PdSbTe (space group P21/c) | DFT-HSE06 | calculated band gap 0.00 eV; vs measured: PdSbTe (cobaltite type): band gap 0 eV (a metal, no gap)
Sc4Pt7Si2 (space group Pbam) | DFT-r2SCAN | volume 16.2 Å³ per atom